TiRh3 on O-terminated diamond(001) / r²SCAN / interfacial energy -4.74 J m-2